Simulation summary

formula & space group & case & functional & result & measured \\
\hline
BaSrSbI & R3m, #160 & Ge replacing Sb, 1/7 substitution & HSE06 hybrid DFT & a-axis lattice constant 4.970 Å; c lattice constant 24.14 Å; mean distance between the dopant and its 6 nearest neighbours 3.278 Å; lattice volume change on a per-atom basis -0.535 % & - \\
Mg$_4$CuO$_5$ & I4/mmm, #139 & Sb replacing Cu, 1/5 substitution & r2SCAN meta-GGA & a-axis lattice constant 2.998 Å; c lattice constant 21.36 Å; mean distance between the dopant and its 6 nearest neighbours 2.004 Å; lattice volume change on a per-atom basis 3.270 % & - \\
CdHg3SeTe3 & R3m & As substituting for Se, 1 in 4 & r2SCAN meta-GGA & a-axis lattice constant 9.135 Å; c lattice constant 11.19 Å; mean distance between the dopant and its 4 nearest neighbours 2.580 Å; lattice volume change on a per-atom basis -0.532 % & - \\
Cs$_4$SSe & R-3m, #166 & O replacing S, 1/4 substitution & r2SCAN meta-GGA & a-axis lattice constant 5.857 Å; c lattice constant 27.95 Å; mean distance between the dopant and its 8 nearest neighbours 3.410 Å; lattice volume change on a per-atom basis -3.060 % & - \\
MgCd$_2$SSe$_2$ & Immm, #71 & - & HSE06 hybrid DFT & a-axis lattice constant 3.918 Å; b lattice parameter 5.536 Å; c lattice constant 11.80 Å; ρ$_{calc}$ 5.700 g cm⁻³; nearest-neighbor distance averaged over all atoms 2.724 Å; min. internuclear distance 2.719 Å & - \\
CaPdO3 & Cmcm & - & HSE06 hybrid DFT & a-axis lattice constant 3.070 Å; b lattice parameter 9.896 Å; c lattice constant 7.312 Å & - \\
YRe$_4$Si$_2$ & P4$_2$/mnm, #136 & Pb replacing Si, 1/8 substitution & r2SCAN meta-GGA & a-axis lattice constant 7.413 Å; c lattice constant 4.172 Å; mean distance between the dopant and its 6 nearest neighbours 2.696 Å; lattice volume change on a per-atom basis 2.614 % & - \\
Li2S & Pnma & - & HSE06 hybrid DFT & a-axis lattice constant 6.261 Å; b lattice parameter 3.786 Å; c lattice constant 7.199 Å; ρ$_{calc}$ 1.788 g cm⁻³; nearest-neighbor distance averaged over all atoms 2.414 Å; min. internuclear distance 2.392 Å & Li2S (Fm-3m): density = 1.66 g/cm³ (given as specific gravity) \\
chalcopyrite CuInS$_2$ & I-42d, #122 & Pt replacing Cu, 10% Pt substitution & r2SCAN meta-GGA & a-axis lattice constant 5.532 Å; c lattice constant 11.15 Å; mean distance between the dopant and its 4 nearest neighbours 2.382 Å; lattice volume change on a per-atom basis 0.603 % & - \\
Sc$_2$InAlN$_4$ & Pmm2, #25 & Sn replacing Sc (site 2 of 4), 12.5% Sn substitution & r2SCAN meta-GGA & a-axis lattice constant 3.139 Å; b lattice parameter 4.476 Å; c lattice constant 12.66 Å; mean distance between the dopant and its 6 nearest neighbours 2.202 Å; lattice volume change on a per-atom basis 0.601 % & - \\
In$_2$NP & Pmm2, #25 & - & r2SCAN meta-GGA & a-axis lattice constant 3.834 Å; b lattice parameter 11.81 Å; c lattice constant 5.320 Å & - \\
MnPtCuAl & - & slab cut parallel to the (110) plane, ~11 Å thick & DFT (PBEsol) & a-axis lattice constant 4.239 Å; b lattice parameter 5.995 Å; nearest-neighbor distance averaged over all atoms 2.554 Å; vertical distance between the top and bottom atoms 8.707 Å & - \\